First-principles data

1. Ti2Mo2Ru [I4/mmm, #139], (110) surface, 4.4 Å thin film: rev-vdW-DF2 (remark: doubtful: it includes the strain energy of another functional's geometry) γ_surf 2.8 J m-2
2. ScCo2ZnGe2 [P-3m1, #164], (11-20) surface, 4.0 Å thin film: HSE06 (remark: doubtful: it includes the strain energy of another functional's geometry) γ_surf 1.6 J m-2
3. ordered ScP0.5As0.5 [R-3m, #166], (11-20) surface, 3.8 Å thin film: MACE-MPA-0 (machine-learned potential) γ_surf 1.1 J m-2
4. Cs2MgI4 [I4/mmm, #139], (100) surface, 14.5 Å thin film: PBEsol+D3 (remark: doubtful: it includes the strain energy of another functional's geometry) γ_surf 0.2 J m-2
5. Sr2Ga2Ge [C2/m], (010) surface, 4.2 Å film: r²SCAN γ_surf 0.7 J m-2
6. Nb2Mo3 [R-3m, #166], (10-11) surface, 11.2 Å thin film: LDA (remark: doubtful: it includes the strain energy of another functional's geometry) γ_surf 3.4 J m-2
7. BaMg2AgZn [I4mm, #107], (100) surface, 4.6 Å thin film: PET-MAD-S 1.6 (machine-learned potential) γ_surf 0.7 J m-2
8. Ca5Ag [P4/mmm, #123], (110) surface, 10.7 Å thin film: PET-OMAD-S (machine-learned potential) γ_surf 0.5 J m-2
9. HfTa3Si2 [Fmm2], (110) surface, 4.4 Å film: r²SCAN γ_surf 2.4 J m-2
10. Co2Pt2Cu [Imm2], (110) surface, 6.4 Å film: HSE06 (remark: doubtful: it includes the strain energy of another functional's geometry) γ_surf 1.4 J m-2
11. Mg2Pd3Zn4 [C2/m, #12], (001) surface, 15.0 Å thin film: PBEsol γ_surf 1.6 J m-2
12. Cd3SnSe4 [I-42m, #121], (100) surface, 6.2 Å thin film: PET-OMat-S (machine-learned potential) γ_surf 0.4 J m-2